| compound | space group | system | experiment | functional | result |
|---|---|---|---|---|---|
| tetragonal ZnInGaS4 | #82 | - | - | r²SCAN+rVV10 | energy above the convex hull of competing phases 19 meV atom⁻¹ |
| Ti3SnC2 MAX phase | P63/mmc | - | density = 5.95 g/cm³ (theoretical density from lattice parameters) | r²SCAN | mass per unit volume 5.97 g/cm3; energy above the convex hull of competing phases -16 meV atom⁻¹; cohesive energy (E_coh) 6.32 eV per atom; D(E_F) 0.33 per eV per atom |
| NbPt | Cmcm | - | - | GGA-PBE | enthalpy of formation -0.6 eV per atom |
| hexagonal NbRe47 | #189 | - | - | r²SCAN | mass per unit volume 20.69 g/cm3; energy above the convex hull of competing phases 33 meV atom⁻¹; D(E_F) 0.74 per eV per atom |
| neutral OV center in 3C-SiC under (+0.8, +0.8, 0)% strain | - | - | - | ΔSCF r²SCAN | zero-phonon line energy 1.092 eV |
| trigonal Zn2OF2 | #164 | - | - | r²SCAN+rVV10 | enthalpy of formation -2.1 eV per atom |
| half-Heusler ZrRhSb | - | - | - | r²SCAN+rVV10 | net spin moment 0.0 μB/atom |
| orthorhombic Rb6PtTe | #38 | - | - | rev-vdW-DF2 | enthalpy of formation -0.3 eV per atom |
| TiSe3 | P21/m | - | - | vdW-DF-cx | mass per unit volume 5.25 g/cm3; energy above the convex hull of competing phases 170 meV atom⁻¹; D(E_F) 0.50 per eV per atom |
| 10^16.6 cm⁻³ Mg-doped GaAs from growth at 700 °C and anion share 0.5 | - | - | - | HSE (33% exact exchange) defect and phase energies with PBEsol corrections in mass action | decimal logarithm of the solubility in atoms per cubic centimetre 18.42; dopant supersaturation -0.695 eV |
| Na8HgCd3Br16 | Pm | - | - | HSE | computed smallest direct gap 3.04 eV |
| hexagonal KZnSb | #194 | - | - | r²SCAN+rVV10 | net spin moment 0.0 μB/atom |
| monoclinic Tc2P3 | #12 | - | - | r²SCAN | mass per unit volume 6.69 g/cm3; energy above the convex hull of competing phases -6 meV atom⁻¹; cohesive energy (E_coh) 5.13 eV per atom; D(E_F) 0.27 per eV per atom |
| Zn knock-out event in GaP at −2.5% lattice strain | - | - | - | PBEsol Born-Oppenheimer dynamics | TDE 6.58 eV |
| orthorhombic YPb2 (0 1 0) surface | #63 | - | - | GGA-PBE | surface energy σ 0.6 J/m^2 |
| SrNi2Si2 | I4/mmm | (103) surface, no spin | - | r²SCAN | vacuum work function 3.3 eV |